Simulation summary

At the HSE06 level, TlYbF3 (space group Pm-3m) shows an average electron effective mass of 0.44 m_0.
According to r2SCAN+D3(BJ), C2Cl4N3P (space group Cmcm) (-2% uniaxial strain along [001]) (remark: doubtful) has an average electron effective mass of 3.81 m_0.
At the HSE06+D3 level, W2MoSe6 (space group P-6m2) (-0.75% biaxial strain in the (0001) plane) shows an average electron effective mass of 0.51 m_0.
At the PBEsol level, Cs<sub>2</sub>Na<sub>2</sub>HfSe<sub>4</sub> (cesium sodium hafnium selenide) (space group #21) shows an average electron effective mass of 0.43 m_0.
According to TASK, SnH<sub>3</sub>BrClF (space group #62) (remark: doubtful) has an average electron effective mass of 3.97 m_0.
At the rVV10 level, C<sub>12</sub>H<sub>10</sub>Cl<sub>2</sub>ZnN<sub>2</sub>O<sub>4</sub> (space group #2) shows an average electron effective mass of 2.72 m_0.
At the PBEsol level, In<sub>4</sub>Al<sub>2</sub>P<sub>3</sub>As<sub>3</sub> (space group #156) shows an average electron effective mass of 0.05 m_0.
At the PBEsol level, BaHfBi<sub>2</sub>O<sub>8</sub> (barium hafnium bismuth oxide) (space group #12) (remark: doubtful: two programs disagree under PBEsol) shows an average electron effective mass of 0.25 m_0.
According to MVS, NaCdAsO<sub>4</sub> (space group #82) has an average electron effective mass of 0.46 m_0.
At the r2SCAN level, Ag<sub>2</sub>SiS<sub>3</sub> (space group #14) (ε<sub>biax</sub> = +3% in the (001) plane, all other strains zero) shows an average electron effective mass of 0.27 m_0.
At the TPSS level, SnGe<sub>3</sub>Si<sub>6</sub> (space group #119) shows an average electron effective mass of 0.27 m_0.
According to PBEsol, CsBiSSe (space group #160) (ε<sub>biax</sub> = -1.6% in the (0001) plane) has an average electron effective mass of 0.19 m_0.
At the PBEsol level, Pb2ZnS2Se (space group Cmc21) (on the lattice of Cd2ZnS2Se) (remark: doubtful) shows an average electron effective mass of 0.29 m_0.
According to LDA, C6H5FN2S2 (space group P21/c) (remark: doubtful) has an average electron effective mass of 2.69 m_0.
According to HSEsol, C18H8B2N4O4 (space group P-1) (at 2 GPa) has an average electron effective mass of 2.01 m_0.
At the HSEsol level, PbB<sub>2</sub>ZrO<sub>6</sub> (space group #148) (remark: doubtful) shows an average electron effective mass of 0.70 m_0.